When ordered In0.75Al0.25P (space group I-42m, #121) (gap: HSE06, wavelength: 589, thickness: 500) is calculated with r2SCAN with independent particles and HSE06's gap, at 589 nm, the refractive index at 589 nm, if that lies below the direct gap is 3.27 and the birefringence at 589 nm, if that lies below the direct gap is 0.034. We ran r2SCAN with independent particles and HSE06's gap, at 589 nm on tetragonal CaTiO3 (space group I4/mcm) (gap: HSE06, wavelength: 589, thickness: 500) and found that its refractive index at 589 nm, if that lies below the direct gap is 2.32 and its birefringence at 589 nm, if that lies below the direct gap is 0.002. We ran r2SCAN with independent particles and HSE06's gap, at 589 nm on Ba2AgScO4 (space group P4/mmm, #123) (gap: HSE06, wavelength: 589, thickness: 500) and found that its refractive index at 589 nm, if that lies below the direct gap is 2.147 and its birefringence at 589 nm, if that lies below the direct gap is 0.084. When FeAlTiO5 (space group Cmc2_1, #36) (gap: HSE06, wavelength: 589, thickness: 500) is calculated with r2SCAN+U with independent particles and HSE06's gap, at 589 nm, the refractive index at 589 nm, if that lies below the direct gap is 2.13 and the birefringence at 589 nm, if that lies below the direct gap is 0.104. When warwickite-type MgGaO(BO3) (gap: HSE06, wavelength: 589, thickness: 500) is calculated with r2SCAN with independent particles and HSE06's gap, at 589 nm, the refractive index at 589 nm, if that lies below the direct gap is 1.75 and the birefringence at 589 nm, if that lies below the direct gap is 0.045. When ABW-type CsFeSiO4 (gap: HSE06, wavelength: 589, thickness: 500) is calculated with r2SCAN with independent particles and HSE06's gap, at 589 nm, the refractive index at 589 nm, if that lies below the direct gap is 1.70 and the birefringence at 589 nm, if that lies below the direct gap is 0.013. When scheelite-type HfGeO4 (gap: HSE06, wavelength: 589, thickness: 500) is calculated with r2SCAN+rVV10 with independent particles and HSE06's gap, at 589 nm, the refractive index at 589 nm, if that lies below the direct gap is 2.03 and the birefringence at 589 nm, if that lies below the direct gap is 0.050. We ran r2SCAN+U with independent particles and HSE06's gap, at 589 nm on MnPtTeO6 (space group P-31c, #163) (gap: HSE06, wavelength: 589, thickness: 200) and found that its refractive index at 589 nm, if that lies below the direct gap is 2.34 and its birefringence at 589 nm, if that lies below the direct gap is 0.241. We ran r2SCAN with independent particles and r2SCANh's gap, at 589 nm on orthorhombic Ba2In2O5 (gap: own, wavelength: 589, thickness: 500) and found that its refractive index at 589 nm, if that lies below the direct gap is 2.06 and its birefringence at 589 nm, if that lies below the direct gap is 0.095. When zircon LuVO4 (gap: HSE06, wavelength: 589, thickness: 500) is calculated with r2SCAN with independent particles and HSE06's gap, at 589 nm, the refractive index at 589 nm, if that lies below the direct gap is 2.12 and the birefringence at 589 nm, if that lies below the direct gap is 0.173. We ran r2SCAN with independent particles and HSE06's gap, at 589 nm on tetragonal double perovskite Ba2HoTaO6 (gap: HSE06, wavelength: 589, thickness: 500) (remark: 4f levels left out) and found that its refractive index at 589 nm, if that lies below the direct gap is 2.05 and its birefringence at 589 nm, if that lies below the direct gap is 0.005. We ran r2SCAN with independent particles and HSE06's gap, at 589 nm on NaErTi2O6 (space group Pmn21) (gap: HSE06, wavelength: 589, thickness: 500) (remark: 4f levels left out) and found that its refractive index at 589 nm, if that lies below the direct gap is 2.289 and its birefringence at 589 nm, if that lies below the direct gap is 0.073. We ran r2SCAN with independent particles and G0W0's gap, at 589 nm on brookite TiO2 (space group Pbca, #61) (gap: G0W0, wavelength: 589, thickness: 500) and found that its refractive index at 589 nm, if that lies below the direct gap is 2.44 and its birefringence at 589 nm, if that lies below the direct gap is 0.090. We ran r2SCAN with independent particles and HSE06's gap, at 589 nm on BaSi6ON8 (space group Imm2) (gap: HSE06, wavelength: 589, thickness: 500) and found that its refractive index at 589 nm, if that lies below the direct gap is 1.98 and its birefringence at 589 nm, if that lies below the direct gap is 0.011. When Ca2V3O8 (space group C2/m, #12) (gap: HSE06, wavelength: 589, thickness: 50) is calculated with r2SCAN+U with independent particles and HSE06's gap, at 589 nm, the refractive index at 589 nm, if that lies below the direct gap is 2.22 and the birefringence at 589 nm, if that lies below the direct gap is 0.413. We ran r2SCAN with independent particles and HSE06's gap, at 589 nm on GeSe2 (space group Fdd2, #43) (gap: HSE06, wavelength: 589, thickness: 500) and found that its refractive index at 589 nm, if that lies below the direct gap is 2.80 and its birefringence at 589 nm, if that lies below the direct gap is 0.096. When double perovskite Sr2YNbO6 (gap: HSE06, wavelength: 589, thickness: 500) is calculated with r2SCAN with independent particles and HSE06's gap, at 589 nm, the refractive index at 589 nm, if that lies below the direct gap is 2.046 and the birefringence at 589 nm, if that lies below the direct gap is 0.011. When Bi2Te4O11 (space group C2/c, #15) (gap: HSE06, wavelength: 589, thickness: 500) is calculated with r2SCAN with independent particles and HSE06's gap, at 589 nm, the refractive index at 589 nm, if that lies below the direct gap is 2.23 and the birefringence at 589 nm, if that lies below the direct gap is 0.237. We ran r2SCAN with independent particles and HSE06's gap, at 589 nm on NdGaO3 (space group Pnma, #62) (gap: HSE06, wavelength: 589, thickness: 500) (remark: 4f levels left out) and found that its refractive index at 589 nm, if that lies below the direct gap is 2.07 and its birefringence at 589 nm, if that lies below the direct gap is 0.035. We ran r2SCAN with independent particles and r2SCANh's gap, at 589 nm on K2PbO3 (space group Cmc2_1, #36) (gap: own, wavelength: 589, thickness: 500) and found that its refractive index at 589 nm, if that lies below the direct gap is 1.98 and its birefringence at 589 nm, if that lies below the direct gap is 0.117. When Zn2TaN3 (space group Cmc2_1, #36) (gap: HSE06, wavelength: 589, thickness: 500) is calculated with r2SCAN with independent particles and HSE06's gap, at 589 nm, the refractive index at 589 nm, if that lies below the direct gap is 2.53 and the birefringence at 589 nm, if that lies below the direct gap is 0.080. When SrIn2O4 (space group Pnma) (gap: G0W0, wavelength: 589, thickness: 500) is calculated with r2SCAN with independent particles and G0W0's gap, at 589 nm, the refractive index at 589 nm, if that lies below the direct gap is 1.978 and the birefringence at 589 nm, if that lies below the direct gap is 0.031. We ran r2SCAN+U with independent particles and HSE06's gap, at 589 nm on Ba8Mn8O21 (space group Pm, #6) (gap: HSE06, wavelength: 589, thickness: 500) and found that its refractive index at 589 nm, if that lies below the direct gap is 2.35 and its birefringence at 589 nm, if that lies below the direct gap is 0.099. When BiAl(BO3)2 (space group C2, #5) (gap: HSE06, wavelength: 589, thickness: 500) is calculated with r2SCAN with independent particles and HSE06's gap, at 589 nm, the refractive index at 589 nm, if that lies below the direct gap is 1.706 and the birefringence at 589 nm, if that lies below the direct gap is 0.103.